DFT results

hexagonal SiC in P6₃mc, #186, (0001) double Shockley stacking fault (6,2), 4H polytype, Zhdanov notation read towards the Si face, free-hole concentration p = 10×10²⁰ cm⁻³
functional: r²SCAN
remark: not checked against measurements
fault energy: 5.9 mJ/m²

non-crystalline In–Ga–Zn oxide with [In]:[Ga]:[Zn] = 1:1:2, O atom (bonded to 2 In and 1 Zn; 3.79 Å from the defect) at an O vacancy holding one H (charge -1; as H on metal; the missing O was bonded to 1 In and 2 Zn; nearest metals Zn at 1.9 Å, Zn at 2.3 Å, Zn at 2.9 Å, In at 2.9 Å and Zn at 3.3 Å)
functional: LAK on r2SCAN geometries
remark: such values missed their lab check; a learned potential made the glass; it may ionize in a larger cell; metals trap two of the electrons, and in HSE06 such forms are almost never as stable as charge +1; includes a lasting rearrangement of the glass
quadrupole coupling C_Q of ¹⁷O: -4.41 MHz

substitutional sodium on an tantalum site in a-Ru₅₀Ta₅₀, unweighted average over sites
functional: RPBE on r2SCAN geometries
remark: not checked against measurements; a learned potential made the glass; some hops differ from the host atom's; only 1 site gave a value; sites were chosen for an easy hop of the host's atom
binding energy to a neighbouring Ta vacancy (positive if they attract): 0.22 eV

gas-phase reaction CH3CHCCCH2 → CH3CCCCH + H2
functional: ωB97M(2)//PBE0-D3(BJ)
remark: not checked against measurements
reaction enthalpy at 298 K: 121.4 kJ/mol

β-Ga₂O₃ in C2/m, #12, v_O-v_O associate, O site (3 × Ga, 1.84–1.94 Å), q = +2
functional: r²SCAN
remark: the vacancy's electrons may be shared out unevenly
Bader charge of Ga (one atom 1.3 Å from the defect's centre): 1.06 e
Bader charge of Ga (one atom 2.2 Å from the defect's centre): 1.54 e
Bader charge of O (mean over 2 atoms 2.4 Å from the defect's centre): -1.29 e
Bader charge of Ga (one atom 2.6 Å from the defect's centre): 1.94 e
Bader charge of O (one atom 3.0 Å from the defect's centre): -1.28 e
Bader charge of O (one atom 3.3 Å from the defect's centre): -1.29 e

LiAu3Sn4 in P63mc, r2SCAN structure
functional: HSE06 + Boltzmann transport with a constant mean free path
remark: the same calculation in r2SCAN missed its lab check; so anisotropic that a polycrystal's value can lie far from the mean
ordinary weak-field Hall coefficient at 295 K (negative if electron-like) (field along a): 0.559 ×10⁻¹⁰ m³/C
ordinary weak-field Hall coefficient at 295 K (negative if electron-like) (field along c): 6.34 ×10⁻¹⁰ m³/C
ordinary weak-field Hall coefficient at 295 K (negative if electron-like) (averaged over directions): 2.49 ×10⁻¹⁰ m³/C

sinoite (Si₂N₂O), C_N-v_O associate, charge -1, atom: Si with 1 C at 1.76 Å and 2 N at 1.77 to 1.79 Å, 1.4 Å from the defect
functional: HSE06 ΔSCF on r2SCAN geometries
remark: such values missed their lab check; the frozen core may make Si's shifts 10 to 20% too large
core-level Si 2p binding-energy shift (relative to the perfect crystal): -2.03 eV

monoclinic Al₇BN₈ in Cm, #8, point defect Ru_B, atomically ordered alloy, growth limit most favourable to defect formation, ruthenium and boron chemical potentials of 0 and -1.72 eV, respectively, measured from the elements
functional: r2SCAN with HSE06 band edges
remark: the host itself is unstable; the chemical potentials are unsure; not converged with the cell's size; an unsure finite-size correction; not checked against measurements
formation energy with Fermi level at valence band top (charge +3): -1.71 eV
formation energy with Fermi level at valence band top (charge -4): 20.10 eV

gas-phase reaction AlH2(NEtMe) → AlH2 + NEtMe
functional: a collision-limit estimate on ωB97M(2)//PBE0-D3(BJ)
remark: not checked against measurements
log10 of an upper bound on the high-pressure rate constant in s⁻¹ (200 °C): -25.5
log10 of an upper bound on the high-pressure rate constant in s⁻¹ (300 °C): -17.8
log10 of an upper bound on the high-pressure rate constant in s⁻¹ (400 °C): -12.5

gas-phase formation of NbHF₄ and SiH₃SiH₂F from NbF₅ and Si₂H₆ via ligand exchange
functional: ωB97M-V//ωB97X-D3(BJ)
remark: not checked against measurements
reaction enthalpy at 298 K: 41.5 kJ/mol
Gibbs energy of reaction at 100 °C and 1 bar: 31.7 kJ/mol
Gibbs energy of reaction at 200 °C and 1 bar: 29.2 kJ/mol
Gibbs energy of reaction at 300 °C and 1 bar: 26.6 kJ/mol
Gibbs energy of reaction at 400 °C and 1 bar: 24.1 kJ/mol

the aqueous cleavage of the Si-C bond of Si(OH)3-CH2OH (a cluster model of a low-k film, as made or after a plasma) by F⁻, 3 further explicit waters, etchant at 1 mol/L, associative path
functional: DLPNO-CCSD(T)/CBS//B3LYP-D4 plus ωB97M-V/SMD solvation
remark: this method missed its lab check
Gibbs energy barrier at 25 °C (largest rise from the reactants or any minimum reached first): 139.5 kJ/mol
log10 of the Eyring rate per bond in s⁻¹ (25 °C, 1 mol/L of etchant): -11.6

gaseous 2-C5F8, name: octafluoro-2-pentyne
functional: binary-encounter-Bethe (BEB) theory on Hartree-Fock orbitals with an ωB97M-V threshold
remark: not checked against measurements
total electron-impact ionization cross section at 15 eV: 0.410 Å²
total electron-impact ionization cross section at 20 eV: 1.37 Å²
total electron-impact ionization cross section at 30 eV: 5.16 Å²
total electron-impact ionization cross section at 50 eV: 10.2 Å²
total electron-impact ionization cross section at 70 eV: 12.5 Å²
total electron-impact ionization cross section at 100 eV: 13.7 Å²

Si in Fd-3m, in hydrostatic tension
functional: r²SCAN
volume change (at 12% mean linear strain): 40.5 %
volume change (at 14% mean linear strain): 48.2 %
volume change (at 16% mean linear strain): 56.1 %
volume change (at 18% mean linear strain): 64.3 %

Ir_6 cluster adsorbed on Ta(110), adsorbed without reacting with the surface
functional: GGA-PBEsol
remark: the same calculation in r2SCAN+rVV10 missed its lab check
energy of the heaped or upright form less the flat-lying form: 2.99 eV

amorphous InGaZnO4 of low density (5.53 g/cm³), Ga atom (bonded to 4 O; 3.37 Å from the defect) at an O vacancy (charge 0; the missing O was bonded to 1 In, 2 Ga and 1 Zn; nearest metals Ga at 1.7 Å, Zn at 1.8 Å, In at 2.4 Å, Ga at 2.5 Å and Ga at 3.4 Å)
functional: HSE06 on r2SCAN geometries
remark: such values missed their lab check; a learned potential made the glass; the sign means little, as η is near 1
quadrupole coupling C_Q of ⁷¹Ga: 9.9 MHz

bare Cu(111), reaction HexSH → SH* + C6H13* (HexSH = hexanethiol), 0.88 nm² cell, gas at 10 Pa
functional: transition-state theory on rev-vdW-DF2//r2SCAN+rVV10
remark: this method missed its lab check on sticking probabilities; crowded by its periodic images; the product can fall back, so it assumes a further step that takes 1 s; with estimated vibrations
log10 of the net rate per site in s⁻¹, ignoring competing reactions (150 °C): -3.0
log10 of the net rate per site in s⁻¹, ignoring competing reactions (250 °C): -5.2
log10 of the net rate per site in s⁻¹, ignoring competing reactions (350 °C): -6.7
log10 of the net rate per site in s⁻¹, ignoring competing reactions (450 °C): -7.7

gaseous Hf(OtBu)2, name: bis(tert-butoxo)hafnium
functional: binary-encounter-Bethe (BEB) theory on Hartree-Fock orbitals with an ωB97M-V threshold
remark: not checked against measurements; Hartree-Fock's electronic state may differ from DFT's
total electron-impact ionization cross section at 8 eV: 0.929 Å²
total electron-impact ionization cross section at 10 eV: 1.99 Å²
total electron-impact ionization cross section at 12 eV: 2.83 Å²
total electron-impact ionization cross section at 15 eV: 4.99 Å²
total electron-impact ionization cross section at 20 eV: 10.8 Å²
total electron-impact ionization cross section at 30 eV: 19.5 Å²

pseudomorphic Ir on bare TiN(100)
functional: GGA-PBEsol
remark: the same calculation in r2SCAN+rVV10 missed its lab check on wetting
energy per atom to add monolayer 1 from the unstrained bulk metal (negative if it wets): 1.71 eV
energy per atom to add monolayer 2 from the unstrained bulk metal: 0.40 eV
energy per atom to add monolayer 3 from the unstrained bulk metal: 0.30 eV
change in surface energy from the first monolayer, against the bulk metal: 3.07 J/m²
binding energy per atom of the first monolayer against free atoms (positive if bound): 6.67 eV

bare GaN(10-10), reaction Hf(NMe2)4 → Hf(NMe2)3* + NMe2* (dissociative adsorption), 0.99 nm² cell
functional: r2SCAN+rVV10
zero-point correction to the adsorption energy before reaction: 0.00 eV

non-crystalline Ga-Zn oxide of metal composition Ga:Zn = 5:1, Ga atom (neighbours O at 1.80, 1.84, 1.85 and 1.88 Å; nearest metal Ga at 3.09 Å; 4.49 Å from the defect) at an O vacancy holding one H (charge 0; as H on metal; the missing O was bonded to 3 Ga; nearest metals Ga at 1.7 Å, Ga at 1.9 Å, Ga at 2.1 Å, Ga at 3.4 Å and Ga at 3.5 Å)
functional: r²SCAN
remark: a learned potential made the glass; it may ionize in a larger cell; this form is never the stable one in HSE06
net s spin on the atom (in its PAW sphere): 0.011 electrons
net p spin on the atom (in its PAW sphere): 0.007 electrons
net d spin on the atom (in its PAW sphere): 0.001 electrons

ZrF₄ (bulk) in C2/c, etch reaction ZrF4(s) + C2H6(g) → ZrF3(C2H5)(g) + HF(g)
functional: rev-vdW-DF2//r2SCAN+rVV10
remark: only r2SCAN+rVV10 has a lab check's verdict
overall reaction energy per atom removed: 4.27 eV

Ruddlesden-Popper Sr₂TiO₄ with 1 Sr replaced by Pb per 4 formula units, stress-free, space group Cm, the ideal Ruddlesden-Popper cell's axes a ≤ b
functional: PBEsol on r2SCAN+rVV10 geometries
remark: not checked against measurements
mean Born effective charge of Sr along a: 2.39 e
mean Born effective charge of Sr along b: 2.40 e
mean Born effective charge of Sr along c: 2.74 e
mean Born effective charge of Pb along a: 3.33 e
mean Born effective charge of Pb along b: 3.18 e
mean Born effective charge of Pb along c: 3.51 e

GaN:In (33.3 cat%), layered hexagonal structure with the layers fixed flat, epitaxially strained to the (0001) plane of the wurtzite phase at -3% biaxial strain, single Ga₃₂In₁₆N₄₈ SQS
functional: HSE06 on r2SCAN+rVV10 geometries
remark: this method missed its lab check
calculated band gap (counting any defect levels): 1.94 eV

cubic RuAl in Pm-3m, #221, cleavage along the (100) plane, cleaved between atomic layers 1.49 Å apart, one surface Ru-terminated and the other Al-terminated
functional: r²SCAN
remark: r2SCAN probably overstates the clean faces' magnetism
largest atomic magnetic moment (at a rigid opening of 2.6 Å): 1.21 μB
largest atomic magnetic moment (at a rigid opening of 3.6 Å): 1.19 μB
largest atomic magnetic moment (rigidly separated, far apart): 1.15 μB